low-density a-InGaZnO$_{4}$ model with ρ = 5.24 g·cm⁻³, O atom (bonded to 2 In and 1 Zn at 1.88 to 2.12 Å), defect-free, quenched sample 1 by LAK on r2SCAN geometries (remark: such values missed their lab check; a learned potential made the glass) -> nuclear quadrupole coupling constant C_Q of ¹⁷O 3.61 MHz